Calculated properties

Cl_{O} (next to 1 Cr) in CrIn2SbO8 (Cmmm, no. 65) (1 in every 16 substituted) was studied in HSE06 (remark: doubtful: the cells may differ in a second way, such as a distortion that only some of them made, so their differences needn't come from the stated change), where its computed maximum bandgap in the neighbourhood of the Fermi energy equals 2.095 eV and its computed gap between the highest occupied and lowest unoccupied levels equals 2.095 eV.

Within PBEsol, the FeAuSb4 (010) surface (P21/c, no. 14) (12.8-Å-thick slab) is found to have a work function of 4.24 eV.